Simulation summary

HSE06-D3//r²SCAN+rVV10 gives Sb(NMe2)3 adsorbed on α-cristobalite SiO2(101) with 4.9 single silanols per nm² (coverage 0.61 × 10¹⁴ cm⁻², molecular state) (remark: the same calculation in r2SCAN+rVV10 missed its lab check; at best metastable, as a reacted form is lower in r2SCAN+rVV10) an electronic adsorption energy ΔE_ads, exothermic negative of -1.18 eV.